DFT results

Compound & Case & Functional & Remark & Result \\
\hline
perovskite-type CaTiO₃ with 1 Ca atom and 1 O atom removed from a cell of 8 formula units & lowest arrangement found, stress-free, space group P1, pseudocubic axes a ≤ b ≤ c, single domain at 0 K and fixed strain & GGA-PBEsol & the same calculation in r2SCAN+rVV10 missed its lab check; functionals disagree over twofold along one direction; functionals give different space groups; the cell is polar, so this may be a frozen ferroelectric's response; r2SCAN+rVV10 overestimates undoped CaTiO3's permittivity & lowest principal static permittivity 42.9; middle principal static permittivity 76.5; highest principal static permittivity 101 \\
bare a-InGaZnO₄ & surface In atom (bonded to 4 O, and to N of the adsorbate; 1.1 Å below the adsorbate-free surface's top heavy atom) beside intact adsorbed Zr(NMe2)4, coverage 0.86 per nm² & r2SCAN+rVV10 & one small patch, and a learned potential made the glass; partly dissociated, with a bond stretched by over 18% & shortest bond length In-O 2.00 Å; longest bond length In-O 2.34 Å; bond length In-N (to the adsorbate) 2.20 Å \\